DFT results

HSE06@PBE run on SnO2 (P3221) finished: calculated band-gap energy = 3.40 eV [experimental value: SnO2 (rutile, P42/mnm): band gap = 3.6 eV (direct, low temperature)]
LDA run on MgNiPCl (I-4m2) finished: calculated band-gap energy = 0.00 eV
WC run on BaFeO3 (P63/mmc) finished: calculated band-gap energy = 0.00 eV
LDA run on Lu2MnAlO6 (P4/mmm), on the lattice of La2MnAlO6 finished: calculated band-gap energy = 0.00 eV